* B3 AlSb, (110)-oriented surface, t_film = 10.9 Å: GGA-PBE E_vac − E_CBM 4.34 eV [experimental value: electron affinity = 3.65 eV (single crystal, (110) face, photoelectric threshold minus gap)]
* Zr₂Ga (No. 140): TPSS DOS within ~0.4 eV of EF 1.007 states/eV per atom
* CoMnP₂ (No. 31), (010)-oriented surface, t_film = 5.1 Å: GGA-PBEsol (remark: doubtful) DOS within ~0.2 eV of EF 1.585 states/eV per atom
* CdZn₂Te₃ (No. 119), (100)-oriented surface, t_film = 8.8 Å: r²SCAN calculated energy gap 2.06 eV
* TiHfCN (No. 123): GGA-PBE DOS within ~0.2 eV of EF 0.313 states/eV per atom, Fermi velocity averaged over the Fermi surface 6.397 10⁵ m/s
* ZnCdSn2O6 (R3): GGA-PBE (remark: doubtful) static relative permittivity 15.4
* β-HgS, (110)-oriented surface, t_film = 8.4 Å: Stillinger-Weber (force field) surface energy σ 0.66 J m⁻²
* B1 ScS, (110)-oriented surface, t_film = 3.6 Å: r²SCAN DOS within ~0.2 eV of EF 0.917 states/eV per atom
* wurtzite AlP (No. 186), substitutional Pb impurity at the Al site, 1/18 substitution: rSCAN (remark: doubtful) net μ_spin per cell 0.250 Bohr magnetons, maximum spin magnetic moment on a single atom 0.018 Bohr magnetons
* TiH₂, (101) film, approx. thickness 8 Å, Cl instead of the outermost H: LDA work function φ 4.13 eV
* SnSTe (No. 156), sheet, 3-layer: LDA (remark: doubtful) work function φ 5.71 eV
* ordered CuIn₀.₅Al₀.₅O₂ (No. 12), (010)-oriented surface, t_film = 6.2 Å: WC E_vac − E_CBM 4.46 eV